## Li2Cr2O7 (space group C2/m), (001) surface
r2SCAN+rVV10 results
semilocal ionisation potential IP = E_vac − EV: 8.44 eV
semi-local DFT electron affinity (EA): 5.91 eV

## Ga₇InMg₄Te₁₆ (space group P4̄), (112) surface
DFT-r2SCAN results
surface energy per unit area: 0.37 J/m²

## Al₂Ga₂TcRe₃Si₄ (space group P4mm)
DFT-r2SCAN results
formation energy with respect to competing phases: -4 meV per atom

## NaCaMg4Cr4Si5O20(AsO4) (space group I-4c2)
r2SCANh results
net magnetization: 0.00 μ_B/atom